Calculated properties

Calculations on the (11-1) surface of Zr4W3Re5 in Pm with r2SCAN meta-GGA yield a surface energy of 3.05 J/m2.
Calculations on the (11-20) surface of Zn2ScGaO5 in P63/mmc with r2SCAN meta-GGA yield a surface energy of 1.28 J/m2.
With r2SCAN+rVV10, we obtain for the (201) surface of Sr2YGa2S6F in P-421m a surface energy of 0.54 J/m2.
Calculations on the (101) surface of TaGa2 in I4/mmm with r2SCAN meta-GGA yield a surface energy of 0.77 J/m2.
With r2SCAN meta-GGA, we obtain for the (110) surface of LiMg4RhF12 in I41md a surface energy of 0.95 J/m2.
With r2SCAN meta-GGA, we obtain for the (100) surface of RbNb3Mo2O14 in Imm2 a surface energy of 0.62 J/m2.
Calculations on the (010) surface of PdAl16Ti7O40 in Pmm2 with r2SCAN meta-GGA yield a surface energy of 1.27 J/m2.
With r2SCAN meta-GGA, we obtain for the (100) surface of molybdenum disilicide (MoSi2) in Pnma a surface energy of 2.49 J/m2.
With DFT (PBEsol), we obtain for the (011) surface of Rh2SiSb in P21/m a surface energy of 1.37 J/m2.
Calculations on the (210) surface of CdBeTe2 in Pna21 with r2SCAN+rVV10 yield a surface energy of 0.41 J/m2.
With r2SCAN meta-GGA, we obtain for the (11-2) surface of Ni4B3 in C2/c (treated as non-magnetic) a surface energy of 2.11 J/m2.
Calculations on the (01-15) surface of HfZn in R-3m with r2SCAN meta-GGA yield a surface energy of 1.94 J/m2.
Calculations on the (010) surface of SrY2Si3O10 in P-1 with r2SCAN meta-GGA yield a surface energy of 0.79 J/m2.
Calculations on the (001) surface of Li4RhH5 in I4/m with r2SCAN meta-GGA yield a surface energy of 0.52 J/m2.
With r2SCAN+rVV10, we obtain for the (010) surface of Rh2Ge3Te3 in P1 (remark: may be polar) a surface energy of 0.86 J/m2.
Calculations on the (11-20) surface of MnAg3In2 in P-3m1 with r2SCAN meta-GGA yield a surface energy of 0.73 J/m2.